Computed values

[r2SCAN] tungsten phosphide [I41md], (100) facet, 8.0 Å thick film: electronic DOS in a window of about ±0.2 eV centered on the Fermi energy = 0.427 states/eV per atom
[PBE] MgTiN2 [Pnma], S atom occupying a N lattice site (next to 2 Mg and 3 Ti), on 1 of 16 sublattice sites: theoretical widest DOS gap near the Fermi level E_F = 0.707 eV, theoretical energy of the lowest unoccupied state relative to the highest occupied state = 0.000 eV
[PBEsol+D3(BJ)] Ca2Au2Pb [P4/mbm], (100) facet, 11.7 Å thick film (remark: doubtful: it includes the strain energy of another functional's geometry): γ_surf = 1.34 J m-2
[GLLB-SC] In2Ga2P3As [Amm2]: directionally averaged hole effective mass (harmonic mean) = 0.184 m_0